DFT results

otherwise H-terminated Si(110), reaction AsH3(g) → AsH2* + H* (dissociative adsorption) at two top atoms that surface each other across a trough (bare Si and bare Si), 1.25 nm² slab cell; RPBE//r2SCAN+rVV10 (remark: not checked against measurements); adsorption energy of the reactant before it reacts (negative values mean binding): 0.11 eV; overall reaction energy, from the separated reactants to the product: -2.09 eV
Si0.5Ge0.5(100)-(2×1), with one Cl on each dimer atom, etch step (*GeCl)(*Si)2SiCl + HCl(g) → (*Si)2SiCl2 + *GeHCl (HCl breaking the Si-Ge dimer bond), at the Si that starts bonded to Cl at 2.05, Si at 2.34, Si at 2.36 and Ge at 2.47 Å, whose 2.47 Å bond breaks, 1.22 nm² cell; HSE06-D3(BJ)//r2SCAN+rVV10 with a ωB97M-V cluster correction (remark: not checked against measurements; one random arrangement of the alloy); ΔE_ads prior to reaction (< 0 when bound): -0.16 eV; energy of the product state with respect to the non-interacting reactants: -0.16 eV
otherwise H-terminated GaN(0001), reaction NH3(g) + CH3* → NH2* + CH4(g) (exchange with a surface group; the molecule's H atom bonds to the surface group's C atom, and the rest of the molecule stays on the surface) at a surface Sc atom next to Ga, 0.75 ML H coverage, H on an adjacent Ga, 1.05 nm² surface cell; r2SCAN+rVV10 (remark: not checked against measurements); adsorption energy of the reactant before it reacts (negative values mean binding): -2.05 eV; E(separated products) − E(separated reactants): -2.30 eV; reaction energy from separated reactants to adsorbed products, before desorption: -2.62 eV; energy required to desorb the gaseous product: 0.32 eV
otherwise H-covered Si(001)-2×1, reaction SiH2Cl2(g) → SiH2Cl* + Cl* (dissociative adsorption; SiH2Cl goes to the Si atom and Cl to the Ga atom) at the two atoms of one dimer (bare Si and bare Ga), 2.36 nm² cell; rev-vdW-DF2//r2SCAN+rVV10 (remark: not checked against measurements); adsorption energy of the reactant before it reacts (negative values mean binding): -0.43 eV; overall reaction energy, from the separated reactants to the product: -1.09 eV
amorphous SiO2 with 4.1 OH/nm², reaction O-H* + SiH3(NSi2H6) → O-SiH2(NSi2H6)* + H2 (first ligand exchange), 1.45 nm² slab cell; HSE06-D3(BJ)//r2SCAN+rVV10 (remark: not checked against measurements; one patch of a glass that a learned potential made); adsorption energy of the reactant before it reacts (negative values mean binding): -0.92 eV; E(separated products) − E(separated reactants): -1.35 eV; energy of the separated products relative to the separated reactants, at the best site found: -1.68 eV; reaction energy from separated reactants to adsorbed products, before desorption: -1.42 eV; energy required to desorb the gaseous product: 0.07 eV
Br-terminated Ge(001)-(2×1), reaction H2(g) + Br* → H* + HBr(g) (exchange with a surface group; the two bonds swap partners) at a surface Ge atom, 2.56 nm² slab cell; ωB97M-V//r2SCAN+rVV10 (remark: not checked against measurements); adsorption energy of the reactant before it reacts (negative values mean binding): -0.04 eV; E(separated products) − E(separated reactants): 0.64 eV; reaction energy from separated reactants to adsorbed products, before desorption: 0.47 eV; energy required to desorb the gaseous product: 0.18 eV
fluorinated monoclinic HfO2(-111), with 18.3 F per nm², ligand transfer F* + TiCl4 → Cl* + TiFCl3, which hands Cl to a top Hf atom (originally bonded to 5 F and 3 O), 1.31 nm² cell; RPBE//r2SCAN+rVV10 (remark: not checked against measurements; the starting site has a lower form; the surface is metastable, as it has a lower form); ΔE_ads before reaction (negative if bound): 1.23 eV; reaction energy from the separated reactants to the adsorbed products, before desorption: 1.56 eV
bare NiO(100), etch step *Ni + *OH + HBr(g) → *Ni-Br + H2O(g) (HBr turning OH into H2O; once the site has reacted with 1 HBr), 1.38 nm² cell; ωB97M-V//r2SCAN+rVV10 (remark: not checked against measurements; no Hubbard U); ΔE_ads before reaction (negative if bound): -0.57 eV; energy of reaction between the separated reactants and the separated products: 0.01 eV; reaction energy from the separated reactants to the adsorbed products, before desorption: 0.19 eV
β-Si3N4(0001) with 6.0 NH2 and 6.0 NH per nm², etch step (*N)2(*NH)SiBr + HF(g) → (*N)2(*NH)SiF + HBr(g) (HF replacing Br), 1.50 nm² cell; HSE06-D3(BJ)//r2SCAN+rVV10 (remark: not checked against measurements); ΔE_ads prior to reaction (< 0 when bound): -0.68 eV; net energy change from isolated reactants to isolated products: -0.39 eV; reaction energy from separated reactants to adsorbed products: -0.78 eV; E_des of the gaseous product: 0.39 eV
wurtzite ZnO(0001) with a bridging hydroxyl coverage of 5.6 OH/nm², reaction O-ZnEt* + O3 → O-Zn(OOOEt)* (oxidant's insertion; following O-H* + ZnEt2 → O-ZnEt* + C2H6; the grafted Zn is bonded to one O and one OH of the surface), 1.08 nm² slab cell; rev-vdW-DF2//r2SCAN+rVV10 (remark: not checked against measurements; an electron probably moves on adsorption; its electronic state is in doubt; the polar slab has an unscreened field; the surface has already gained unpaired spins); adsorption energy of the reactant before it reacts (negative values mean binding): -1.31 eV
otherwise H-covered AlN(0001), reaction Mg(C5H5)2(g) + NH2* → NH(MgC5H5)* + C5H6(g) (exchange with a surface group; the two bonds swap partners) at a surface Al atom, H on three top atoms in four, a neighbouring Al bears H, 1.00 nm² cell; RPBE//r2SCAN+rVV10 (remark: not checked against measurements; the surface rearranged as it relaxed); adsorption energy of the reactant before it reacts (negative values mean binding): 0.04 eV; E(separated products) − E(separated reactants): 0.12 eV; reaction energy from separated reactants to adsorbed products, before desorption: 0.41 eV; energy required to desorb the gaseous product: -0.29 eV
amorphous AlF3, ligand transfer F* + AlCl(CH3)2 → CH3* + AlFCl(CH3), which hands CH3 to a top Al atom (originally bonded to 5 F), 1.39 nm² cell; r2SCAN+rVV10 (remark: not checked against measurements; one site of one small amorphous model); ΔE_ads before reaction (negative if bound): -2.12 eV; energy of reaction between the separated reactants and the separated products: -0.06 eV; reaction energy from the separated reactants to the adsorbed products, before desorption: -1.90 eV; E_des(product): 1.84 eV
GaN(0001) surface with 3/4 ML NH2 and 1/4 ML NH3 atop the surface Ga atoms, etch step *Ga + *NH2 + HF(g) → *Ga-F + NH3(g) (HF turning NH2 into NH3), lateral cell area of 1.05 nm²; ωB97M-V//r2SCAN+rVV10 (remark: not checked against measurements; the polar slab has an unscreened field); ΔE_ads before reaction (negative if bound): -0.36 eV; energy of reaction between the separated reactants and the separated products: -1.24 eV; E_rxn at the best site found, isolated reactants to isolated products: -1.24 eV; reaction energy from the separated reactants to the adsorbed products, before desorption: -0.03 eV
bare monoclinic ZrO2(-111), etch step CF4(g) → CF3 (on 1 O) + F (on 1 Zr) (CF4 breaking its C-F bond), 1.33 nm² cell; RPBE//r2SCAN+rVV10 (remark: not checked against measurements); ΔE_ads before reaction (negative if bound): 0.25 eV; reaction energy ΔE_r from the isolated reactants to the product: -1.08 eV
H/4H-SiC(0001) at a coverage of one H on every surface Si site, etch step (*C)3SiH + NF2(g) → (*C)3Si• + NHF2(g) (NF2• taking H), periodic slab with a lateral area of 0.98 nm²; rev-vdW-DF2//r2SCAN+rVV10 (remark: not checked against measurements; on the hexagonally stacked one of this polytype's two terraces); ΔE_ads prior to reaction (< 0 when bound): -0.10 eV; net energy change from isolated reactants to isolated products: 0.59 eV; reaction energy from separated reactants to adsorbed products: 0.35 eV; E_des of the gaseous product: 0.24 eV